First-principles data

## tetragonal MgGeO3 (magnesium metagermanate) in P4mm, No. 99
r2SCAN+D3(BJ) results
enthalpy of formation: -2.13 eV atom⁻¹
experiment: MgGeO3 (phase not stated): formation enthalpy -1208.3 kJ/mol, or -2.5046 eV/atom (298 K)